First-principles data

## LaCuIn (P-62m)
r2SCAN results
number of electrons in occupied 5d states per La atom: 2.3
occupied La 5d band center relative to the Fermi level: -2.06 eV
number of electrons in occupied 4f states per La atom: 0.2
occupied La 4f band center relative to the Fermi level: -1.45 eV
number of electrons in occupied 3d states per Cu atom: 9.7
occupied Cu 3d band center relative to the Fermi level: -3.23 eV

## SrCoTeO6 (C2)
r2SCAN+U results
number of electrons in occupied 2p states per O atom: 5.0
mean energy of the filled oxygen 2p states measured from the valence band edge: -2.35 eV

## C10H14Cd2Cl4CuN4O8 (P-1)
r2SCAN+rVV10 results
number of electrons in occupied 3d states per Cu atom: 9.2
mean energy of the filled copper 3d states measured from the valence band edge: -2.19 eV
number of electrons in occupied 4d states per Cd atom: 10
mean energy of the filled cadmium 4d states measured from the valence band edge: -7.13 eV
number of electrons in occupied 2p states per C atom: 2.2
mean energy of the filled carbon 2p states measured from the valence band edge: -5.89 eV

## HfTi2AlN (Cmcm)
r2SCAN results
number of electrons in occupied 5d states per Hf atom: 2.9
occupied Hf 5d band center relative to the Fermi level: -2.36 eV
number of electrons in occupied 3d states per Ti atom: 2.8
occupied Ti 3d band center relative to the Fermi level: -1.84 eV
number of electrons in occupied 3p states per Al atom: 2.5
occupied Al 3p band center relative to the Fermi level: -2.39 eV

## VNiRhIr (Pmmm)
r2SCAN results
number of electrons in occupied 3d states per V atom: 3.8
occupied V 3d band center relative to the Fermi level: -2.83 eV
number of electrons in occupied 3d states per Ni atom: 8.7
occupied Ni 3d band center relative to the Fermi level: -2.30 eV
number of electrons in occupied 4d states per Rh atom: 8.3
occupied Rh 4d band center relative to the Fermi level: -3.40 eV

## Y6GeSe5 (C2/m)
r2SCAN results
number of electrons in occupied 4d states per Y atom: 2.1
number of electrons in occupied 4s states per Ge atom: 1.3
occupied Ge 4s band center relative to the Fermi level: -8.93 eV
number of electrons in occupied 4p states per Ge atom: 3.2
occupied Ge 4p band center relative to the Fermi level: -2.38 eV
number of electrons in occupied 4p states per Se atom: 4.6

## theta-CuAl2 (I4/mcm)
r2SCAN results
number of electrons in occupied 3d states per Cu atom: 9.7
occupied Cu 3d band center relative to the Fermi level: -4.31 eV
number of electrons in occupied 3p states per Al atom: 2.2
occupied Al 3p band center relative to the Fermi level: -4.21 eV

## C7H11NO7 (P21)
r2SCAN+rVV10 results
number of electrons in occupied 2p states per N atom: 3.9
mean energy of the filled nitrogen 2p states measured from the valence band edge: -6.58 eV

## CaCrP4O12 (C2/c)
r2SCAN+U results
number of electrons in occupied 3d states per Cr atom: 4.3
mean energy of the filled chromium 3d states measured from the valence band edge: -1.89 eV
number of electrons in occupied 3p states per P atom: 0.9
mean energy of the filled phosphorus 3p states measured from the valence band edge: -7.96 eV
number of electrons in occupied 2p states per O atom: 4.8
mean energy of the filled oxygen 2p states measured from the valence band edge: -5.88 eV

## Ca2Ir2In3Ge (Cm)
r2SCAN results
number of electrons in occupied 5d states per Ir atom: 8.3
occupied Ir 5d band center relative to the Fermi level: -2.39 eV
number of electrons in occupied 5s states per In atom: 1.2
occupied In 5s band center relative to the Fermi level: -5.76 eV
number of electrons in occupied 5p states per In atom: 2.3
occupied In 5p band center relative to the Fermi level: -2.93 eV

## Au2ZnAl (C2/m)
r2SCAN results
number of electrons in occupied 5d states per Au atom: 9.7
occupied Au 5d band center relative to the Fermi level: -5.70 eV
number of electrons in occupied 3d states per Zn atom: 10
occupied Zn 3d band center relative to the Fermi level: -8.20 eV
number of electrons in occupied 3p states per Al atom: 2.7
occupied Al 3p band center relative to the Fermi level: -4.80 eV

## BiICl4 (C2/c)
r2SCAN+rVV10 results
number of electrons in occupied 6s states per Bi atom: 2.0
mean energy of the filled bismuth 6s states measured from the valence band edge: -9.52 eV
number of electrons in occupied 6p states per Bi atom: 1.8
number of electrons in occupied 5p states per I atom: 4.7
mean energy of the filled iodine 5p states measured from the valence band edge: -1.61 eV
number of electrons in occupied 3p states per Cl atom: 5.4

## Sc5Co2In4 (Pbam)
r2SCAN results
number of electrons in occupied 5p states per In atom: 2.5
occupied In 5p band center relative to the Fermi level: -2.48 eV

## Ca2Pd3GaSi4 (P-4m2)
r2SCAN results
number of electrons in occupied 4d states per Pd atom: 9.3
occupied Pd 4d band center relative to the Fermi level: -4.13 eV
number of electrons in occupied 4s states per Ga atom: 1.1
occupied Ga 4s band center relative to the Fermi level: -7.42 eV
number of electrons in occupied 4p states per Ga atom: 2.4
occupied Ga 4p band center relative to the Fermi level: -4.32 eV

## NaAgZnCl4 (Imma)
r2SCAN results
number of electrons in occupied 4d states per Ag atom: 9.9
mean energy of the filled silver 4d states measured from the valence band edge: -1.60 eV
number of electrons in occupied 3d states per Zn atom: 10
mean energy of the filled zinc 3d states measured from the valence band edge: -5.99 eV
number of electrons in occupied 3p states per Cl atom: 5.7
mean energy of the filled chlorine 3p states measured from the valence band edge: -2.53 eV

## Th6Cd23 (Fm-3m)
r2SCAN results
number of electrons in occupied 6d states per Th atom: 3.6
occupied Th 6d band center relative to the Fermi level: -1.72 eV
number of electrons in occupied 5f states per Th atom: 0.4
occupied Th 5f band center relative to the Fermi level: -1.14 eV
number of electrons in occupied 4d states per Cd atom: 10
occupied Cd 4d band center relative to the Fermi level: -9.39 eV